Calculated properties

the intermediate in the aqueous oxidation of the Si-Ge bond of Si(OSiH3)(GeH3)2-GeH3 (a cluster model of SiGe under its native oxide) by H2O2, 3 further explicit waters, etchant at 1 mol/L, multistep oxidation; at this point: adduct by B3LYP-D4/C-PCM → internuclear distance of the scissile Si–Ge bond to the leaving group 2.405 Å
second transition state in the aqueous oxidation of the Si-Ge bond of SiH(GeH3)(OH)-GeH3 (a cluster model of SiGe) by H2O2, 3 further explicit waters, etchant at 1 mol/L, multistep oxidation; at this point: H transfer by B3LYP-D4/C-PCM → internuclear distance of the scissile Si–Ge bond to the leaving group 2.399 Å, abs(ν_imag) 502 cm^-1
first transition state in the aqueous oxidation of the Si-Ge bond of SiH(GeH3)2-GeH3 (a cluster model of SiGe) by HO2⁻, 3 further explicit waters, etchant at 1 mol/L, multistep oxidation; at this point: Si-O forms by B3LYP-D4/C-PCM → internuclear distance of the scissile Si–Ge bond to the leaving group 2.388 Å, abs(ν_imag) 83 cm^-1, forming Si–O bond distance 2.287 Å, forming bond–leaving group bond angle 84 degrees
first intermediate in the aqueous cleavage of the Si-Ge bond of SiH(OH)2-GeH3 (a cluster model of SiGe) by F⁻, 3 further explicit waters, etchant at 1 mol/L, associative path; at this point: adduct by B3LYP-D4/C-PCM → internuclear distance of the scissile Si–Ge bond to the leaving group 2.406 Å, new Si–F bond length 1.789 Å, ∠(new ligand–central atom–leaving group) 86 degrees
the second intermediate in the aqueous cleavage of the Si-Ge bond of Si(OSiH3)2(GeH3)-GeH3 (a cluster model of SiGe under its native oxide) by OH⁻, 3 further explicit waters, etchant at 1 mol/L, associative path; at this point: with the bond broken and a new group on the center by B3LYP-D4/C-PCM → internuclear distance of the scissile Si–Ge bond to the leaving group 4.497 Å
intermediate in the aqueous oxidation of the Si-Ge bond of SiHF2-GeH3 (a cluster model of SiGe) by HO2⁻, 3 further explicit waters, etchant at 1 mol/L, multistep oxidation; at this point: adduct by B3LYP-D4/C-PCM → internuclear distance of the scissile Si–Ge bond to the leaving group 2.414 Å, new Si–O bond length 1.797 Å, ∠(new ligand–central atom–leaving group) 86 degrees
third intermediate in the aqueous cleavage of the Si-Ge bond of SiH(GeH3)F-GeH3 (a cluster model of SiGe) by HF2⁻, 3 further explicit waters, etchant at 1 mol/L, associative path; at this point: with the bond broken and a new group on the center by B3LYP-D4/C-PCM → internuclear distance of the scissile Si–Ge bond to the leaving group 5.968 Å
second transition state in the aqueous oxidation of the Si-Ge bond of Si(SiH3)2(OH)-GeH3 (a cluster model of SiGe) by H2O2, 3 further explicit waters, etchant at 1 mol/L, multistep oxidation; at this point: H transfer by B3LYP-D4/C-PCM → internuclear distance of the scissile Si–Ge bond to the leaving group 2.573 Å, abs(ν_imag) 555 cm^-1
the intermediate in the aqueous oxidation of the Si-Ge bond of SiF3-GeH3 (a cluster model of SiGe) by HO2⁻, 3 further explicit waters, etchant at 1 mol/L, multistep oxidation; at this point: adduct by B3LYP-D4/C-PCM → internuclear distance of the scissile Si–Ge bond to the leaving group 2.409 Å, new Si–O bond length 1.769 Å, ∠(new ligand–central atom–leaving group) 87 degrees
first intermediate in the aqueous cleavage of the Si-Ge bond of SiH3-GeH3 (a cluster model of SiGe) by F⁻, 3 further explicit waters, etchant at 1 mol/L, associative path; at this point: adduct by B3LYP-D4/C-PCM → internuclear distance of the scissile Si–Ge bond to the leaving group 2.512 Å, new Si–F bond length 1.898 Å, ∠(new ligand–central atom–leaving group) 180 degrees
second activated complex formed when an aqueous OH⁻ ion cleaves the silicon–germanium bond of the SiGe model compound Si(OH)3-GeH3, 3 further explicit waters, etchant at 1 mol/L, associative path; at this point: Si-Ge breaks by B3LYP-D4/C-PCM → internuclear distance of the scissile Si–Ge bond to the leaving group 2.953 Å, abs(ν_imag) 132 cm^-1
fourth transition state in the aqueous cleavage of the Si-Ge bond of Si(GeH3)F2-GeH3 (a cluster model of SiGe) by HF2⁻, 3 further explicit waters, etchant at 1 mol/L, associative path; at this point: H transfer by B3LYP-D4/C-PCM → internuclear distance of the scissile Si–Ge bond to the leaving group 5.369 Å, abs(ν_imag) 323 cm^-1
first intermediate in the aqueous cleavage of the Si-Ge bond of SiH(SiH3)2-GeH3 (a cluster model of SiGe) by water, 3 further explicit waters, in pure water, direct path with no adduct; at this point: with the bond broken and a new group on the center by B3LYP-D4/C-PCM → internuclear distance of the scissile Si–Ge bond to the leaving group 3.535 Å, new Si–O bond length 1.734 Å, ∠(new ligand–central atom–leaving group) 74 degrees
TS3 for Si–Ge bond cleavage in SiH(OH)2-GeH3 (SiGe cluster model) by aqueous HF2⁻, 3 further explicit waters, etchant at 1 mol/L, associative path; at this point: 3 H transfers by B3LYP-D4/C-PCM → internuclear distance of the scissile Si–Ge bond to the leaving group 4.161 Å, abs(ν_imag) 1342 cm^-1
gaseous Si(GeH3)(OMe)3⁻, doublet, anion of: (germyl)trimethoxysilane by ωB97X-D3(BJ) (remark: the ion is at best metastable) → distance between the silicon and germanium atoms 2.513 Å, smallest silicon–oxygen internuclear separation (central atom to ligand) 1.687 Å, maximum Si–O distance (central atom to ligand) 1.717 Å, narrowest Ge–Si–O angle 95 degrees, largest Ge–Si–O bond angle 153 degrees, smallest O–Si–O valence angle 97 degrees
the first transition state in the aqueous cleavage of the Si-Ge bond of Si(GeH3)(OH)2-GeH3 (a cluster model of SiGe) by water (helped by F⁻), 3 further explicit waters, etchant at 1 mol/L, direct path with no adduct; at this point: Si-O forms, Si-Ge breaks and H transfer by B3LYP-D4/C-PCM → internuclear distance of the scissile Si–Ge bond to the leaving group 2.976 Å, abs(ν_imag) 98 cm^-1, forming Si–O bond distance 1.755 Å, forming bond–leaving group bond angle 178 degrees